According to ωB97M-V//ωB97X-D3(BJ), the gas-phase dissociation CoCl2(tmeda)⁺ → CoCl(tmeda)⁺ + Cl (tmeda: tetramethylethylenediamine) (remark: not checked against measurements) has a dissociation energy (T = 0 K) of 1.83 eV.
At the a mean-field microkinetic model on RPBE//rev-vdW-DF2 (worse than guessing on published processes) level, the Al$_3$Ta thermal ALD recipe (dose 1: TaF$_5$, dose 2: Al(CH$_3$CH(CH$_2$)CH$_3$)3, starting surface: Al-terminated Al$_3$Ta(110)) (doses: 10 Pa for 2 s then 100 Pa for 10 s, with 5 s purges) (remark: this model missed its lab check; no growth of Al3Ta; that may be false, as this functional puts deposition too far uphill) shows a net per-cycle Al growth at 200 °C of 0.00 atoms/nm², a net per-cycle Ta growth at 200 °C of 0.00 atoms/nm², a net per-cycle Al growth at 300 °C of 0.00 atoms/nm², a net per-cycle Ta growth at 300 °C of 0.00 atoms/nm², a net per-cycle Al growth at 400 °C of 0.00 atoms/nm² and a net per-cycle Ta growth at 400 °C of 0.00 atoms/nm².